{"compound": "S substituting for Cu at the coincidence interface of Al-terminated θ-CuAl2(001) with O-terminated α-quartz SiO2(0001)", "system": "substituting for Cu 1.6 Å from the interface plane, one solute atom per 1.08 nm², matched at 3:5 surface cells, rotated by 15°, SiO2 strained by 3.5% and -0.4%", "method": "r2SCAN", "remark": "not checked against measurements; an idealized interface, with no sites tried inside the SiO2; the partner has distorted; the solute relaxes over 1 Å off that site", "segregation energy from its most stable form, off the lattice sites beside an empty Cu site, in bulk CuAl2 (negative if bound) [eV]": -1.29}